When *HCOOH → *CHOH + *O on Mo(110) predosed with oxygen to 10.7 atoms nm⁻² (slab area 1.12 × 10⁻¹⁴ cm² per cell) is calculated with RPBE//rev-vdW-DF2 (remark: the layer has a lower arrangement that the search missed; the barrier may be far too high, as the path may not begin at the reactant's lowest pose; counts from the reactant's rearranged layer; the top may be too high, as its layer is in a higher form than the reactant's), the reverse activation barrier from the separately adsorbed products is 2.15 eV and the energy of the transition state less that on the clean surface, both relative to the gas is 1.54 eV.